| formula | theory | result |
|---|---|---|
| reaction between (H$_3$SiO)$_3$Si-OSiH$_3$ and HF | CCSD(T) at the basis limit | barrier 0.874 eV; reaction energy -0.152 eV |
| COF2 leaving F3Si-OCF3 | CCSD(T) at the basis limit | barrier 1.361 eV; reaction energy -0.200 eV |
| loss of CO from (H$_3$C)$_3$Si–OCF | MP2 (Psi4) | barrier 0.638 eV; reaction energy -2.376 eV |
| the reaction of HF with (HO)3Si-OSi(OH)3 | CCSD(T) at the basis limit | barrier 0.742 eV; reaction energy -0.084 eV |
| loss of COF$_2$ from F$_2$(H$_3$SiO)Si–OCF$_3$ | MP2 (Psi4) | barrier 1.426 eV |
| reaction between H$_3$Si-OCH$_3$ and HF | CCSD(T) (PySCF, jul-cc-pV(D+d)Z) | barrier 0.608 eV |